DFT results

Calculations on the reaction Mo(CO)6 → Mo(CO)5* + CO at a full inhibitor layer of acetic acid (bound by AcOH + OH* → C2H3O2* + H2O; 3.4 per nm²), less one molecule per cell, on amorphous SiO2 with 4.1 OH per nm² (1.45 nm² cell, gas at 10 Pa) with transition-state theory on ωB97M-V//r2SCAN+rVV10 (remark: not checked against measurements; one patch of a glass that a learned potential made; the slab has a lower form; with estimated vibrations) yield an activation energy of the reaction from the adsorbed state, from the local Arrhenius slope at 250 °C of 1.24 eV, a log10[k(250 °C)/s⁻¹] for the adsorbed precursor state reacting of 1.2, a log10 of the back-reaction rate constant in s⁻¹ at 250 °C of 9.1, an Arrhenius activation energy for desorption of the gaseous product at 250 °C of 0.12 eV, a log10 k in s⁻¹ for the product desorption step at 250 °C of 12.4 and a log10 of the reactive uptake coefficient at 250 °C of -9.8.